{"compound": "Sb center in GaN", "method": "VASP (PBE+U)", "trap energy measured from the top of the valence band [eV]": 0.8243, "nonradiative hole capture barrier [eV]": 0.306, "peak temperature in the DLTS spectrum [K]": 472}